When GaRuU [P-62m] is calculated with DFT-r2SCAN, the reflectance (450 nm) is 54 %, the reflectance (550 nm) is 55 %, the reflectance (633 nm) is 57 % and the reflectance (650 nm) is 57 %.